DFT results

HSE06 run on Rb2Mg5As4 in Cmcm, Rb interstitial finished: charge-state transition level (0/+1) referenced to the VBM = 2.09 eV, donor ionization energy (0/+1) = 0.02 eV